Simulation summary

optB86b-vdW run on PtAg2Cu3 in P2/m finished: density of states within about 0.2 eV of the Fermi level = 0.319 states/eV per atom
HSE06 run on Hf2Mg2AsP3 in No. 6 finished: density of states within about 0.2 eV of the Fermi level = 0.095 states/eV per atom
PBEsol run on IrAl2 in No. 47 finished: density of states within about 0.2 eV of the Fermi level = 0.315 states/eV per atom, Drude plasma energy (mean over directions) = 5.059 eV, resistivity times mean free path, ρλ (mean over directions) = 13.88 10⁻¹⁶ Ω m²
GAM run on CuRuMo2 in No. 65 finished: density of states within about 0.2 eV of the Fermi level = 0.708 states/eV per atom, mean Fermi velocity = 4.297 10⁵ m/s
SG4 run on ZnNb4GeC2 in No. 187, at the lattice parameters of Nb4AlGeC2 finished: density of states within about 0.2 eV of the Fermi level = 0.434 states/eV per atom
HISS run on Cu3Ba2Se5 in No. 65 finished: density of states within about 0.2 eV of the Fermi level = 0.204 states/eV per atom
r2SCAN run on CsCl-type AlNi, applied [110]–[001] shear of +3% finished: density of states within about 0.2 eV of the Fermi level = 0.406 states/eV per atom, mean Fermi velocity = 7.130 10⁵ m/s, energy relative to the unstrained cell = 4.704 meV/atom, shear stress = 4.248 GPa
PBEsol run on NbRh3 in Pm-3m, -3% biaxial strain in the (111) plane finished: density of states within about 0.2 eV of the Fermi level = 0.523 states/eV per atom, mean Fermi velocity = 5.558 10⁵ m/s, energy relative to the unstrained cell = 54.94 meV/atom, mean in-plane stress, positive in tension = -22.18 GPa
WC run on Cu7Si in No. 225 (remark: doubtful: the k-mesh, or the interpolation on it, may be too coarse) finished: density of states within about 0.2 eV of the Fermi level = 0.272 states/eV per atom
HSEsol run on Cu4BP in No. 123 finished: density of states within about 0.2 eV of the Fermi level = 0.332 states/eV per atom
HISS run on InCo2Y2 in No. 71, at the lattice parameters of Y2Ir2In finished: density of states within about 0.2 eV of the Fermi level = 0.437 states/eV per atom, spin polarisation near the Fermi level = -29.29 %, largest spin moment on one atom = 1.797 μB
WC run on Ti2ScB4 in No. 71 finished: density of states within about 0.2 eV of the Fermi level = 0.472 states/eV per atom
revTPSS run on TaFeAuAl in F-43m (remark: not the ground state) finished: density of states within about 0.2 eV of the Fermi level = 0.521 states/eV per atom, mean Fermi velocity = 4.442 10⁵ m/s, spin polarisation near the Fermi level = -39.09 %, largest spin moment on one atom = 1.777 μB
PBEsol run on Sn2Cu2Ca in No. 12 finished: density of states within about 0.2 eV of the Fermi level = 0.365 states/eV per atom
r2SCAN+SOC run on Ag3CaSi in No. 107 finished: density of states within about 0.2 eV of the Fermi level = 0.419 states/eV per atom
r2SCAN run on BaAg2Ge3 in P6/mmm (remark: doubtful) finished: density of states within about 0.2 eV of the Fermi level = 0.421 states/eV per atom
HSE06 run on Ga2Ti6C in No. 123, -2% axial strain in the [001] direction finished: density of states within about 0.2 eV of the Fermi level = 0.641 states/eV per atom, energy relative to the unstrained cell = 3.236 meV/atom, uniaxial stress, positive in tension = -3.429 GPa
WC run on InSc2Hf in P4/mmm finished: density of states within about 0.2 eV of the Fermi level = 0.964 states/eV per atom, mean Fermi velocity = 3.189 10⁵ m/s
revTPSS run on MoTi2Ge2Si4 in No. 21 finished: density of states within about 0.2 eV of the Fermi level = 0.293 states/eV per atom
MS2 run on InSrBa2O in No. 123 finished: density of states within about 0.2 eV of the Fermi level = 0.718 states/eV per atom
r2SCAN run on MnNi5 in Cmmm finished: density of states within about 0.2 eV of the Fermi level = 0.672 states/eV per atom, spin polarisation near the Fermi level = -54.59 %, largest spin moment on one atom = 3.617 μB
HSEsol+SOC run on TaSi in No. 62 finished: density of states within about 0.2 eV of the Fermi level = 0.402 states/eV per atom
r2SCAN-L run on MoPtAl2 in P4/mmm, -2% biaxial strain in the (001) plane finished: density of states within about 0.2 eV of the Fermi level = 0.763 states/eV per atom, mean Fermi velocity = 2.841 10⁵ m/s, energy relative to the unstrained cell = 4.323 meV/atom, mean in-plane stress, positive in tension = -2.356 GPa
r2SCAN run on InAgMg in No. 216 finished: density of states within about 0.2 eV of the Fermi level = 0.389 states/eV per atom, mean Fermi velocity = 11.35 10⁵ m/s, shear modulus (Hill average) = 17.06 GPa, Young's modulus (Hill average) = 46.66 GPa, elastic constant C11 = 79.10 GPa, elastic constant C12 = 48.32 GPa
SOGGA run on Cd3Cu in Pmm2 finished: density of states within about 0.2 eV of the Fermi level = 0.237 states/eV per atom, mean Fermi velocity = 12.87 10⁵ m/s
rev-vdW-DF2 run on AgAl3Ba2 in No. 166 finished: density of states within about 0.2 eV of the Fermi level = 0.555 states/eV per atom
WC run on InPd3C in No. 221 finished: density of states within about 0.2 eV of the Fermi level = 0.380 states/eV per atom
OFR2 run on ZrHfN2 in No. 164 finished: density of states within about 0.2 eV of the Fermi level = 0.277 states/eV per atom
r2SCAN run on BaCuZnIn in R3m finished: density of states within about 0.2 eV of the Fermi level = 0.678 states/eV per atom, mean Fermi velocity = 4.333 10⁵ m/s
SCAN run on InZnAgLa in No. 216 finished: density of states within about 0.2 eV of the Fermi level = 0.374 states/eV per atom, mean Fermi velocity = 8.281 10⁵ m/s
vdW-DF-cx run on Au4BC in No. 123 finished: density of states within about 0.2 eV of the Fermi level = 0.551 states/eV per atom
HSE06 run on Al5NiHf in No. 123 finished: density of states within about 0.2 eV of the Fermi level = 0.229 states/eV per atom